First-principles data

Calculations on electron carriers in Zr2O(AsO4)2 (C2/m) with HSE06 with spin–orbit coupling yield a Seebeck coefficient (1e+18 cm⁻³ doping, 900 K) of -848 uV/K, a Seebeck coefficient (1e+19 cm⁻³ doping, 900 K) of -650 uV/K, a Seebeck coefficient (1e+20 cm⁻³ doping, 900 K) of -451 uV/K and a Seebeck coefficient (1e+21 cm⁻³ doping, 900 K) of -253 uV/K.
With HSE06 with spin–orbit coupling, we obtain for p-type conduction in BaSrAg2Se2F2 (P4mm) a Seebeck coefficient (1e+18 cm⁻³ doping, 900 K) of 684 uV/K, a Seebeck coefficient (1e+19 cm⁻³ doping, 900 K) of 486 uV/K, a Seebeck coefficient (1e+20 cm⁻³ doping, 900 K) of 293 uV/K and a Seebeck coefficient (1e+21 cm⁻³ doping, 900 K) of 127 uV/K.
With HSE06 with spin–orbit coupling, we obtain for holes in C8H8Cl2N4Zn (Ccce) a Seebeck coefficient (1e+18 cm⁻³ doping, 900 K) of 753 uV/K, a Seebeck coefficient (1e+19 cm⁻³ doping, 900 K) of 555 uV/K, a Seebeck coefficient (1e+20 cm⁻³ doping, 900 K) of 357 uV/K and a Seebeck coefficient (1e+21 cm⁻³ doping, 900 K) of 159 uV/K.
Calculations on electron carriers in Sr2ZrO4 (Pbam) with HSE06 with spin–orbit coupling yield a Seebeck coefficient (1e+18 cm⁻³ doping, 900 K) of -611 uV/K, a Seebeck coefficient (1e+19 cm⁻³ doping, 900 K) of -414 uV/K, a Seebeck coefficient (1e+20 cm⁻³ doping, 900 K) of -224 uV/K and a Seebeck coefficient (1e+21 cm⁻³ doping, 900 K) of -84 uV/K.
With r²SCAN with spin–orbit coupling, we obtain for p-type conduction in rocksalt PbSe (Fm-3m) (remark: The undoped crystal's own electrons and holes change the coefficient by 10 μV/K or more up to 10¹⁸ per cm³ at 300 K, up to 10¹⁹ at 600 K and up to 10²⁰ at 900 K, and the second set's often at heavier doping and lower temperature too. Those values hang on the gap, and on giving electrons and holes the same relaxation time. r2SCAN usually makes a gap too narrow. HSE06 gives these bands a gap of 0.14 eV) a Seebeck coefficient (1e+18 cm⁻³ doping, 900 K) of 10 uV/K, a Seebeck coefficient (1e+19 cm⁻³ doping, 900 K) of 97 uV/K, a Seebeck coefficient (1e+20 cm⁻³ doping, 900 K) of 207 uV/K and a Seebeck coefficient (1e+21 cm⁻³ doping, 900 K) of 128 uV/K.
Calculations on electron carriers in ordered Ge0.4375Si0.5625 (P1) with HSE06 with spin–orbit coupling yield a Seebeck coefficient (1e+18 cm⁻³ doping, 900 K) of -596 uV/K, a Seebeck coefficient (1e+19 cm⁻³ doping, 900 K) of -453 uV/K, a Seebeck coefficient (1e+20 cm⁻³ doping, 900 K) of -260 uV/K and a Seebeck coefficient (1e+21 cm⁻³ doping, 900 K) of -104 uV/K.
Calculations on electron carriers in LiTaO2 (P6_3/mmc) with HSE06 with spin–orbit coupling yield a Seebeck coefficient (1e+18 cm⁻³ doping, 900 K) of -787 uV/K, a Seebeck coefficient (1e+19 cm⁻³ doping, 900 K) of -589 uV/K, a Seebeck coefficient (1e+20 cm⁻³ doping, 900 K) of -392 uV/K and a Seebeck coefficient (1e+21 cm⁻³ doping, 900 K) of -202 uV/K.
Calculations on p-type conduction in Ag2AuPS4 (Fmm2) with r²SCAN with spin–orbit coupling yield a Seebeck coefficient (1e+18 cm⁻³ doping, 900 K) of 724 uV/K, a Seebeck coefficient (1e+19 cm⁻³ doping, 900 K) of 528 uV/K, a Seebeck coefficient (1e+20 cm⁻³ doping, 900 K) of 334 uV/K and a Seebeck coefficient (1e+21 cm⁻³ doping, 900 K) of 164 uV/K.
Calculations on electrons in BaNb2O6 (Pmma) with r²SCAN with spin–orbit coupling yield a Seebeck coefficient (1e+18 cm⁻³ doping, 900 K) of -673 uV/K, a Seebeck coefficient (1e+19 cm⁻³ doping, 900 K) of -475 uV/K, a Seebeck coefficient (1e+20 cm⁻³ doping, 900 K) of -278 uV/K and a Seebeck coefficient (1e+21 cm⁻³ doping, 900 K) of -102 uV/K.
Calculations on p-type conduction in Ag2MgP2S6 (C2/c) with HSE06 with spin–orbit coupling yield a Seebeck coefficient (1e+18 cm⁻³ doping, 900 K) of 771 uV/K, a Seebeck coefficient (1e+19 cm⁻³ doping, 900 K) of 573 uV/K, a Seebeck coefficient (1e+20 cm⁻³ doping, 900 K) of 376 uV/K and a Seebeck coefficient (1e+21 cm⁻³ doping, 900 K) of 187 uV/K.
With r²SCAN with spin–orbit coupling, we obtain for holes in CsLuS2 (R-3m) a Seebeck coefficient (1e+18 cm⁻³ doping, 900 K) of 728 uV/K, a Seebeck coefficient (1e+19 cm⁻³ doping, 900 K) of 530 uV/K, a Seebeck coefficient (1e+20 cm⁻³ doping, 900 K) of 336 uV/K and a Seebeck coefficient (1e+21 cm⁻³ doping, 900 K) of 169 uV/K.
With HSE06 with spin–orbit coupling, we obtain for p-type conduction in ordered Hf0.25Zr0.75O2 (P-1) a Seebeck coefficient (1e+18 cm⁻³ doping, 900 K) of 777 uV/K, a Seebeck coefficient (1e+19 cm⁻³ doping, 900 K) of 579 uV/K, a Seebeck coefficient (1e+20 cm⁻³ doping, 900 K) of 381 uV/K and a Seebeck coefficient (1e+21 cm⁻³ doping, 900 K) of 183 uV/K.
Calculations on p-type conduction in SrAl4O7 (C2/c) with r²SCAN with spin–orbit coupling yield a Seebeck coefficient (1e+18 cm⁻³ doping, 900 K) of 733 uV/K, a Seebeck coefficient (1e+19 cm⁻³ doping, 900 K) of 535 uV/K, a Seebeck coefficient (1e+20 cm⁻³ doping, 900 K) of 335 uV/K and a Seebeck coefficient (1e+21 cm⁻³ doping, 900 K) of 125 uV/K.
Calculations on p-type conduction in GeO (Pmn2_1) with r²SCAN with spin–orbit coupling yield a Seebeck coefficient (1e+18 cm⁻³ doping, 900 K) of 622 uV/K, a Seebeck coefficient (1e+19 cm⁻³ doping, 900 K) of 428 uV/K, a Seebeck coefficient (1e+20 cm⁻³ doping, 900 K) of 237 uV/K and a Seebeck coefficient (1e+21 cm⁻³ doping, 900 K) of 84 uV/K.
Calculations on electron carriers in CaGaAlSe4 (P4/nbm) with HSE06 with spin–orbit coupling yield a Seebeck coefficient (1e+18 cm⁻³ doping, 900 K) of -654 uV/K, a Seebeck coefficient (1e+19 cm⁻³ doping, 900 K) of -457 uV/K, a Seebeck coefficient (1e+20 cm⁻³ doping, 900 K) of -269 uV/K and a Seebeck coefficient (1e+21 cm⁻³ doping, 900 K) of -117 uV/K.
With r²SCAN with spin–orbit coupling, we obtain for p-type conduction in chalcopyrite CdGeP2 a Seebeck coefficient (1e+18 cm⁻³ doping, 900 K) of 659 uV/K, a Seebeck coefficient (1e+19 cm⁻³ doping, 900 K) of 463 uV/K, a Seebeck coefficient (1e+20 cm⁻³ doping, 900 K) of 279 uV/K and a Seebeck coefficient (1e+21 cm⁻³ doping, 900 K) of 131 uV/K.
With r²SCAN with spin–orbit coupling, we obtain for p-type conduction in Ruddlesden-Popper Ba2SnO4 (I4/mmm) a Seebeck coefficient (1e+18 cm⁻³ doping, 900 K) of 857 uV/K, a Seebeck coefficient (1e+19 cm⁻³ doping, 900 K) of 659 uV/K, a Seebeck coefficient (1e+20 cm⁻³ doping, 900 K) of 461 uV/K and a Seebeck coefficient (1e+21 cm⁻³ doping, 900 K) of 265 uV/K.
Calculations on electron carriers in CdS (R3m) with HSE06 with spin–orbit coupling yield a Seebeck coefficient (1e+19 cm⁻³ doping, 900 K) of -226 uV/K and a Seebeck coefficient (1e+20 cm⁻³ doping, 900 K) of -80 uV/K.
With HSE06 with spin–orbit coupling, we obtain for holes in LaYO3 (Imma) a Seebeck coefficient (1e+18 cm⁻³ doping, 900 K) of 795 uV/K, a Seebeck coefficient (1e+19 cm⁻³ doping, 900 K) of 597 uV/K, a Seebeck coefficient (1e+20 cm⁻³ doping, 900 K) of 401 uV/K and a Seebeck coefficient (1e+21 cm⁻³ doping, 900 K) of 225 uV/K.
Calculations on p-type conduction in NaBaSbS3 (P2_1/c) with HSE06 with spin–orbit coupling yield a Seebeck coefficient (1e+18 cm⁻³ doping, 900 K) of 676 uV/K, a Seebeck coefficient (1e+19 cm⁻³ doping, 900 K) of 478 uV/K, a Seebeck coefficient (1e+20 cm⁻³ doping, 900 K) of 283 uV/K and a Seebeck coefficient (1e+21 cm⁻³ doping, 900 K) of 104 uV/K.
Calculations on holes in Si2BP (I-42d) with r²SCAN with spin–orbit coupling (remark: The undoped crystal's own electrons and holes change the coefficient by 10 μV/K or more up to 10¹⁸ per cm³ at 600 K and up to 10¹⁹ at 900 K, and the second set's often at heavier doping and lower temperature too. Those values hang on the gap, and on giving electrons and holes the same relaxation time. r2SCAN usually makes a gap too narrow. HSE06 gives these bands a gap of 0.93 eV) yield a Seebeck coefficient (1e+18 cm⁻³ doping, 900 K) of 68 uV/K, a Seebeck coefficient (1e+19 cm⁻³ doping, 900 K) of 358 uV/K, a Seebeck coefficient (1e+20 cm⁻³ doping, 900 K) of 278 uV/K and a Seebeck coefficient (1e+21 cm⁻³ doping, 900 K) of 117 uV/K.
With r²SCAN with spin–orbit coupling, we obtain for electron carriers in C6H8AgN3O2 (P2_1) a Seebeck coefficient (1e+18 cm⁻³ doping, 900 K) of -742 uV/K, a Seebeck coefficient (1e+19 cm⁻³ doping, 900 K) of -544 uV/K, a Seebeck coefficient (1e+20 cm⁻³ doping, 900 K) of -345 uV/K and a Seebeck coefficient (1e+21 cm⁻³ doping, 900 K) of -144 uV/K.
Calculations on holes in marcasite-type RuP2 (Pnnm) with HSE06 with spin–orbit coupling yield a Seebeck coefficient (1e+18 cm⁻³ doping, 900 K) of 642 uV/K, a Seebeck coefficient (1e+19 cm⁻³ doping, 900 K) of 478 uV/K, a Seebeck coefficient (1e+20 cm⁻³ doping, 900 K) of 286 uV/K and a Seebeck coefficient (1e+21 cm⁻³ doping, 900 K) of 138 uV/K.
Calculations on p-type conduction in beta-WO3 (Pbcn) with r²SCAN with spin–orbit coupling yield a Seebeck coefficient (1e+18 cm⁻³ doping, 900 K) of 875 uV/K, a Seebeck coefficient (1e+19 cm⁻³ doping, 900 K) of 677 uV/K, a Seebeck coefficient (1e+20 cm⁻³ doping, 900 K) of 479 uV/K and a Seebeck coefficient (1e+21 cm⁻³ doping, 900 K) of 281 uV/K.